Computed values

compound & space group & case & functional & remark & magnetization M [μB/atom] \\
\hline
GeFe2O4 & Fd-3m & at 6 GPa & GGA-PBEsol & - & 1.14 \\
indium manganese fluoride InMnF₄ & P4̄3m, cubic & - & GGA-PBEsol & - & 0.00 \\
IrCo intermetallic & P6₃/mmc, hexagonal & - & LDA & not the ground state & 0.73 \\
STe₂V₂ & P6̄m2, hexagonal & antiferromagnetic order between adjacent (0001) planes & HSE & - & 0.21 \\
FeCoB2 & Pmn21 & -0.5% biaxial strain in the (010) plane & GGA-PBE & - & 0.29 \\
cobalt niobium oxide Co₃Nb₂O₈ & C2/c, monoclinic & - & PBE+U & - & 0.00 \\
CoCu₂ intermetallic & I4/mmm, tetragonal & +1% (110) biaxial strain & GGA-PBEsol & - & 0.53 \\
CuFeNi6 & Cmmm & - & GGA-PBE & - & 0.76 \\